Simulation summary

Formula & Space group & Functional & Calculated band-gap energy [eV] \\
\hline
PbLaZnNbO6 & R3 & DFT-PBEsol & 3.10 \\